Calculated properties

Compound  Symmetry  Theory  Result
tetragonal GaCo4Mn15  P4/mmm, tetragonal  r2SCAN meta-GGA  n(Mn 3d) per atom summed over filled states 5.6; manganese 3d band centre (filled states only, Fermi level at zero) -3.39 eV; n(Co 3d) per atom summed over filled states 7.8; cobalt 3d band centre (filled states only, Fermi level at zero) -2.37 eV; n(Ga 4s) per atom summed over filled states 1.3; gallium 4s band centre (filled states only, Fermi level at zero) -7.58 eV
monoclinic Ba4AsH5  C2/m, monoclinic  HSE06 hybrid DFT  calculated minimum direct band gap 2.18 eV; calculated Eg (with SOC) 1.82 eV
Ba2Ni2ClF7  P21/m  r2SCAN+U shifted to the HSE06 gap  E_onset (direct absorption, α = 1/μm) 6.02 eV; calculated E_onset − Eg 0.21 eV; E_onset (direct absorption, α = 10/μm) 6.28 eV; direct absorption coefficient at 589 nm 0.00 per μm; ideal solar cell efficiency for a 0.5 μm thick absorber with direct absorption only 0.0 %
tetragonal ZnNiTi4  P4/mmm, tetragonal  r2SCAN meta-GGA  Ti 3d projected DOS at the Fermi level (states/eV per Ti atom) 0.68; Ni 3d projected DOS at the Fermi level (states/eV per Ni atom) 0.46; Zn 3d projected DOS at the Fermi level (states/eV per Zn atom) 0.012
orthorhombic K3FrS2  Pmc21, orthorhombic  r2SCAN+rVV10  volume per atom 32.7 Å³/atom
KTP-type CsTiO5As  -  r2SCAN meta-GGA  splitting of the top two valence bands 0.00 eV
trigonal CoMgTeO6  P312, trigonal  HSE06 hybrid DFT  calculated minimum direct band gap 2.59 eV; calculated Eg (with SOC) 2.58 eV
tetragonal IrFeRbAs2  I-4m2, tetragonal  HSE06 hybrid DFT  calculated band gap Eg 0.00 eV
tetragonal ZrSc4  I4/m, tetragonal  r2SCAN meta-GGA  Sc 3d projected DOS at the Fermi level (states/eV per Sc atom) 0.93; Zr 4d projected DOS at the Fermi level (states/eV per Zr atom) 1.12
monoclinic ordered YTe0.2S0.8  C2/m, monoclinic  r2SCAN meta-GGA  Fermi-level density of states 0.46 per eV per atom
orthorhombic CdSr2AsP  Cmc21, orthorhombic  r2SCAN+rVV10  distance to the convex hull 0.0 meV/atom; cohesion energy 3.50 eV per atom; ρ_calc 4.73 g cm⁻³
MnCoGe4  I4/m  r2SCAN meta-GGA  shortest Co–Ge distance 2.50 angstrom; shortest Mn–Co distance 2.52 angstrom; shortest Mn–Ge distance 2.62 angstrom
orthorhombic ScNa3Si2O7  Pnma, orthorhombic  r2SCAN meta-GGA  hole effective mass along c 1.4 mₑ; hole effective mass along the a axis 1.7 mₑ; hole effective mass along b 30 mₑ
C26H24Cl2N8NiO10S2  P-1  r2SCAN+rVV10  Bader partial charge averaged over Ni sites 1.29 e; Bader partial charge averaged over C sites 0.27 e; Bader partial charge averaged over O sites -1.08 e; Bader partial charge averaged over N sites -1.02 e; Bader partial charge averaged over H sites 0.14 e; Bader partial charge averaged over S sites 0.40 e
La2NiRh3Si4  P-4m2  r2SCAN meta-GGA  stiffness coefficient c11 206 GPa; stiffness coefficient c12 100 GPa; stiffness coefficient c13 121 GPa; stiffness coefficient c33 189 GPa; stiffness coefficient c44 66.0 GPa; stiffness coefficient c66 1.6 GPa
monoclinic W6BaO18  C2/m, monoclinic  r2SCAN+U  Ba 5d projected DOS at the Fermi level (states/eV per Ba atom) 0.008; W 5d projected DOS at the Fermi level (states/eV per W atom) 0.38; O 2p projected DOS at the Fermi level (states/eV per O atom) 0.029
monoclinic CeSr3Na2O6  C2/m, monoclinic  HSE06 hybrid DFT  calculated minimum direct band gap 4.23 eV; calculated Eg (with SOC) 4.11 eV
hexagonal GaPdZr  P63/mmc, hexagonal  r2SCAN meta-GGA  interband part of Im ε(ω) at a photon energy of 0.5 eV 62; interband part of Im ε(ω) at a photon energy of 0.75 eV 36; interband part of Im ε(ω) at a photon energy of 1 eV 23; interband part of Im ε(ω) at a photon energy of 1.25 eV 19; interband part of Im ε(ω) at a photon energy of 1.5 eV 21; interband part of Im ε(ω) at a photon energy of 2 eV 19
MoPd12In3  P4/mmm  r2SCAN meta-GGA  volume per atom 15.7 Å³/atom
hexagonal MoS2  P-6m2, hexagonal  r2SCAN+rVV10  splitting of the top two valence bands 0.14 eV
orthorhombic UCm3O7  Cmcm, orthorhombic  r2SCAN+U  n(U 6d) per atom summed over filled states 1.6; band center ε_6d − E_VBM of occupied U states -4.43 eV; n(U 5f) per atom summed over filled states 2.6; band center ε_5f − E_VBM of occupied U states -1.69 eV; Cm 6d orbital occupancy per atom 1.1; ε_6d − E_VBM (Cm, occupied states) -3.38 eV
orthorhombic AuNa2RbO2  Pnnm, orthorhombic  r2SCAN meta-GGA  B/G 1.82; longitudinal speed of sound 3.37 km/s; S-wave velocity VS 1.90 km/s; vm 2.11 km/s; ΘD 237 K; minimal lattice thermal conductivity (k_min) 0.56 W/(m K)
orthorhombic Rh4Zr3Sc  Pmmm, orthorhombic  r2SCAN meta-GGA  energy width ΔE of the hyperbolic window 0.00 eV; average interband dielectric loss factor ε″ over the 800–2500 nm band 24
orthorhombic BeNa2H4  Pnma, orthorhombic  r2SCAN meta-GGA  conduction-band effective mass 0.63 mₑ